DFT results

Task: estimate the r2SCAN on r2SCAN+rVV10 geometries result for a Ta atom (bonded to 5 Cl, and to O of the surface) of intact adsorbed TaCl5 on clean anatase TiO2(101) surface (coverage 0.86 per nm²).
Answer: Bader charge of Ta (ground state) 2.61 e, Bader charge of Ta (with the core hole, counting its charge) 2.33 e and adsorbate's gain of Bader electrons with the core hole (which overstates the charge transfer) 0.34

Q: What does r2SCAN on r2SCAN+rVV10 geometries give for a surface Ta atom (bonded to H and 10 Ta, and to Ru of the adsorbate; 0.1 Å above the adsorbate-free surface's top heavy atom) beside reacted Ru(EtCp)2 (split into C14H17Ru (on Ta) and H (on Ta)) on pristine tantalum (110) substrate (coverage 0.81 per nm²) (remark: other products may be lower)?
A: The Bader charge of Ta (ground state) is 0.40 e and the Bader charge of Ta (with the core hole, counting its charge) is -0.32 e.

Task: estimate the r2SCAN on r2SCAN+rVV10 geometries result for a Ta atom (bonded to 5 Cl, and to F of the surface) of intact adsorbed TaCl5 on Si(100)-(2×1):F with F–Si–Si–F dimers (coverage 0.85 per nm²) (remark: less sure, as electrons probably drifted into a level that the hole pulls down).
Answer: Bader charge of Ta (with the core hole, counting its charge) 2.19 e and adsorbate's gain of Bader electrons with the core hole (which overstates the charge transfer) 0.40

Task: estimate the r2SCAN on r2SCAN+rVV10 geometries result for a Ta atom (in C6H19N3OTa; bonded to 3 N and O, and to 2 O of the surface) of the adsorbed product of the step O-Ta(NMe2)4* + H2O → O-Ta(NMe2)3(OH)* + HNMe2 (earlier: Ta(NMe2)5 binds at O-H and loses NMe2 as HNMe2) on hydroxylated (0001) slab of hexagonal La2O3 (OH coverage: 10.0 nm⁻²) (coverage 0.83 per nm²) (remark: one of several forms of this termination; the surface is metastable, as it has a lower form; the product may have lower forms; a little less sure, as it converged slowly).
Answer: Bader charge of Ta (with the core hole, counting its charge) 2.54 e and adsorbate's gain of Bader electrons with the core hole (which overstates the charge transfer) 0.39

Q: What does r2SCAN on r2SCAN+rVV10 geometries give for a surface Ta atom (bonded to 3 N, and to O and C of the adsorbate; level with the adsorbate-free surface's top heavy atom; Ta-N 2.22 to 2.27 Å, Ta-adsorbate O 2.09 Å, Ta-adsorbate C 2.36 Å) beside reacted acetic acid (split into C2H3O (on Ta), O (on Ta) and H (on Ta)) on bare θ-TaN(0001), ending in Ta (coverage 1.12 per nm²) (remark: the surface is metastable, as it has a lower form; other products may be lower)?
A: The Bader charge of Ta (ground state) is 1.42 e and the Bader charge of Ta (with the core hole, counting its charge) is 0.85 e.

Q: What does r2SCAN on r2SCAN+rVV10 geometries give for a Ta atom (in C8H24N4Ta; bonded to 4 N, and to O of the surface) of the adsorbed product of the step O-H* + Ta(NMe2)5 → O-Ta(NMe2)4* + HNMe2 on hydroxylated β-Ga2O3(010), with 5.8 terminal OH and 5.8 bridging OH per nm² (coverage 0.73 per nm²) (remark: the product may have lower forms)?
A: The Bader charge of Ta (ground state) is 2.62 e, the Bader charge of Ta (with the core hole, counting its charge) is 2.35 e and the adsorbate's gain of Bader electrons with the core hole (which overstates the charge transfer) is 0.23.

Q: What does r2SCAN meta-GGA give for the V(Zr)–Ta(Zr) pair in baddeleyite (zirconia) (charge -3, atom: Ta with 7 O at 1.84 to 2.35 Å, part of the defect)?
A: The Bader charge of Ta (ground state) is 2.88 e.

Q: What does r2SCAN meta-GGA give for the Ta(Hf)–Ba(Hf) pair in baddeleyite-type hafnium oxide (charge -1, atom: Ta with 7 O at 1.90 to 2.27 Å, part of the defect)?
A: The Bader charge of Ta (ground state) is 2.90 e.

Q: What does r2SCAN meta-GGA give for the Ta(Hf)–C(O) pair in HZO in Pc (polar orthorhombic phase, Hf and Zr in alternate (001) planes, charge +3, on the O site with 2 Hf at 2.04 to 2.13 Å and 1 Zr at 2.17 Å, atom: Ta with 6 O at 1.96 to 2.20 Å and 1 C at 2.04 Å, part of the defect)?
A: The Bader charge of Ta (ground state) is 2.70 e.

Q: What does r2SCAN meta-GGA give for a Ta atom (bonded to 5 N at 2.05 to 2.18 Å; 2.2 Å from the defect's centre; in the electrode's outer plane) at an O vacancy (2.0 Å into the amorphous Al2O3 from the electrode's outer plane) in a stack of TaN(001)/a-Al2O3/TaN(001) MIM structure with 4.8 added oxygen atoms per nm² (remark: one small model of the interface; the stack has a lower, rebuilt form; includes a wider rearrangement of the stack)?
A: The Bader charge of Ta (ground state) is 2.16 e.

Q: What does r2SCAN meta-GGA give for interstitial Ta diffusion in niobium carbide in Fm-3m?
A: The Bader charge of Ta (in the lowest state) is 1.97 e, the magnetic moment of Ta (in the lowest state) is 0 μB, the relaxation volume (in the lowest state) is 26.5 Å³ and the shortest Ta-C distance (in the lowest state) is 2.17 Å.

Task: estimate the r2SCAN meta-GGA result for an Ta atom inserted into amorphous Ru70Ta30 (relaxed from the largest voids, mean over sites) (remark: a learned potential made the glass).
Answer: Bader charge of Ta (at rest) 1.09 e, Bader volume of Ta (at rest) 13.7 Å³, magnetic moment of Ta (at rest) 0 μB and distance from Ta to its nearest atom (at rest) 2.49 Å